Calculated properties

compound  case  theory  remark  result
decomposition of surface-bound CHNH to surface-bound CNH and hydrogen adatom on Ni(111)  -  optB88-vdW//rev-vdW-DF2  the same calculation in rev-vdW-DF2 missed its lab check  forward activation barrier from the adsorbed reactant 0.82 eV
the reaction MoO2Br2* → MoO2Br* + Br* on Mo(110) precovered with 14.3 Zn per nm²  1.12 nm² cell  optB88-vdW//rev-vdW-DF2  the same calculation in rev-vdW-DF2 missed its lab check on clean surfaces' barriers; the barrier may be far too high, as the path may not begin at the reactant's lowest pose; DFT didn't follow the whole path  forward activation barrier from the adsorbed reactant 0.48 eV; ETS − E(gas-phase reactant) -0.97 eV
NH(a) → H(a) + N(a) dissociation step on the Ru(10-15) facet  -  optB88-vdW//rev-vdW-DF2  the same calculation in rev-vdW-DF2 missed its lab check  forward activation barrier from the adsorbed reactant 1.06 eV
surface reaction N2(ad) → 2 N(ad) on Rh(111) with coadsorbed NH (7.9 nm⁻²)  1.01 nm² cell  r²SCAN+rVV10//rev-vdW-DF2  the same calculation in rev-vdW-DF2 missed its lab check on clean surfaces' barriers; the layer rearranges into a higher form than its reference, and a lower one may exist; the slab's lower magnetic state isn't used  forward activation barrier from the adsorbed reactant 3.53 eV; reverse barrier referenced to the products adsorbed separately 1.97 eV; ETS − E(gas-phase reactant) 3.13 eV; ΔEa,app (covered − clean), with gas-phase reference states 1.68 eV
BC* dissociation into B* and C* on the Si-terminated NbSi2(10-12) surface  -  rev-vdW-DF2  this method missed its lab check; the saddle has no imaginary mode on a rigid slab; the surface itself rearranges; the barrier may be too low, as DFT didn't follow the whole path  forward activation barrier from the adsorbed reactant 1.34 eV
the reaction Ti(NH2)Cl2* → Ti(NH)Cl2* + H* on N/Ti-terminated TiN(100)  -  optB88-vdW//rev-vdW-DF2  the same calculation in rev-vdW-DF2 missed its lab check  forward activation barrier from the adsorbed reactant 1.01 eV
CH3Cl(ads) → CH3(ads) + Cl(ads) on HfSi(210) (Si termination, b < c < a setting)  -  rev-vdW-DF2  this method missed its lab check  forward activation barrier from the adsorbed reactant 0.70 eV; ETS − E(gas-phase reactant) -0.09 eV
SiFI3(ads) → SiI3(ads) + F(ads) on Si-terminated Mo3Si(110)  -  r²SCAN+rVV10//rev-vdW-DF2  the same calculation in rev-vdW-DF2 missed its lab check  forward activation barrier from the adsorbed reactant 1.83 eV; ETS − E(gas-phase reactant) -0.45 eV
acetylacetonate release Zn(C2H5)(acac)* → Zn(C2H5)* + acac* on iridium (111)  acac: acetylacetonate  RPBE//rev-vdW-DF2  -  forward activation barrier from the adsorbed reactant 0.04 eV; ETS − E(gas-phase reactant) 0.00 eV
decomposition of surface-bound CH3CH2CHC to surface-bound CH3CHCHC and hydrogen adatom on Co(0001)  -  RPBE//rev-vdW-DF2  -  forward activation barrier from the adsorbed reactant 0.95 eV
SiHBr2(ads) → SiBr2(ads) + H(ads) on Si-terminated tetragonal WSi2(112)  -  r²SCAN+rVV10//rev-vdW-DF2  the same calculation in rev-vdW-DF2 missed its lab check  forward activation barrier from the adsorbed reactant 0.59 eV
CCHCHCC* dissociation to CHCHC* + C2* on RuAl(100)-Al  -  rev-vdW-DF2  this method missed its lab check  forward activation barrier from the adsorbed reactant 1.06 eV
reaction SiC* → C* + Si* on Si-terminated TaSi2(10-12)  -  rev-vdW-DF2  this method missed its lab check; the saddle has no imaginary mode on a rigid slab; the surface itself rearranges  forward activation barrier from the adsorbed reactant 1.23 eV
the reaction Al(EtCp)Cl2* → AlCl2* + (EtCp)* on Al/Ni-terminated NiAl(110)  -  optB88-vdW//rev-vdW-DF2  the same calculation in rev-vdW-DF2 missed its lab check; the saddle has no imaginary mode on a rigid slab  forward activation barrier from the adsorbed reactant 0.51 eV; ETS − E(gas-phase reactant) -1.34 eV
nitrogen loss from adsorbed HCN (HCN* → CH* + N*) on the Si/Ti-terminated C54-TiSi2(131) slab with bulk axes a < b < c  -  optB88-vdW//rev-vdW-DF2  the same calculation in rev-vdW-DF2 missed its lab check; the surface itself rearranges  forward activation barrier from the adsorbed reactant 0.70 eV
reaction ScCp3* → Sc(cyclo[CCHCHCHCH])Cp2* + H* on Al/Sc-terminated Al3Sc(111)  -  RPBE//rev-vdW-DF2  a lower path, on which other bonds change too, may exist  forward activation barrier from the adsorbed reactant 1.16 eV; ETS − E(gas-phase reactant) 0.93 eV
reaction Co(Me-amd)* → Co* + Me-amd* on Al/Co-terminated CoAl(110)  Me-amd: N,N'-dimethylacetamidinate  RPBE//rev-vdW-DF2  may include the slab's own magnetism; the program warned about an electronic state  forward activation barrier from the adsorbed reactant 0.13 eV
SiH2OH(ads) → SiHOH(ads) + H(ads) on Si-terminated tetragonal MoSi2(112)  -  rev-vdW-DF2  this method missed its lab check; the barrier may be too low, as DFT didn't follow the whole path  forward activation barrier from the adsorbed reactant 0.68 eV
reaction SiH2I2* → SiH2I* + I* on Si-terminated PtSi(011) (axes b < a < c) precovered with 6.3 Cl per nm²  1.58 nm² cell  rev-vdW-DF2  this method missed its lab check on clean surfaces' barriers; the surface itself rearranges; the barrier may be too high, as the path starts above the reactants' lowest state; the layer rearranges into a higher form than its reference, and a lower one may exist  forward activation barrier from the adsorbed reactant 1.41 eV; reverse barrier referenced to the products adsorbed separately 1.13 eV
elementary step CNH* → NH* + C* on IrAl(110) with mixed Al/Ir termination  -  r²SCAN+rVV10//rev-vdW-DF2  the same calculation in rev-vdW-DF2 missed its lab check  forward activation barrier from the adsorbed reactant 2.05 eV
CHCCHCHC* → CCHCHC* + CH* on Al-terminated θ-CuAl2(001)  -  optB88-vdW//rev-vdW-DF2  the same calculation in rev-vdW-DF2 missed its lab check; the surface itself rearranges  forward activation barrier from the adsorbed reactant 1.56 eV
reaction SiCl* → Cl* + Si* on Ni/Si-terminated NiSi(010) (axes b < a < c)  -  r²SCAN+rVV10//rev-vdW-DF2  the same calculation in rev-vdW-DF2 missed its lab check; the saddle is mainly another motion than the bond's breaking  forward activation barrier from the adsorbed reactant 0.54 eV
HCl* + * → Cl* + H* on Al-terminated Al3Ta(110), with * a surface site  -  r²SCAN+rVV10//rev-vdW-DF2  the same calculation in rev-vdW-DF2 missed its lab check  forward activation barrier from the adsorbed reactant 0.16 eV; ETS − E(gas-phase reactant) -0.12 eV
reaction Mo(HN(CH3)2)(N(CH3)2)(NH)* → Mo(N(CH3)2)(NH)* + HN(CH3)2* on Mo/N-terminated β-Mo2N(001)  -  r²SCAN+rVV10//rev-vdW-DF2  the same calculation in rev-vdW-DF2 missed its lab check; the barrier may be too low, as DFT didn't follow the whole path  forward activation barrier from the adsorbed reactant 1.09 eV
the reaction Ta(N(CH3)2)2(NH2)* → Ta(N(CH3)2)(NH2)* + N(CH3)2* on N-terminated ε-TaN(10-11)  -  RPBE//rev-vdW-DF2  -  forward activation barrier from the adsorbed reactant 0.57 eV
decomposition of surface-bound SiH3Cl to surface-bound SiH2Cl and hydrogen adatom on W(110)  -  rev-vdW-DF2  this method missed its lab check; it probably has a faster way to split  forward activation barrier from the adsorbed reactant 0.02 eV; ETS − E(gas-phase reactant) -2.72 eV
SiH2N(CH3)2(ads) → SiHN(CH3)2(ads) + H(ads) on Si-terminated CoSi2(111)  -  r²SCAN+rVV10//rev-vdW-DF2  the same calculation in rev-vdW-DF2 missed its lab check  forward activation barrier from the adsorbed reactant 0.56 eV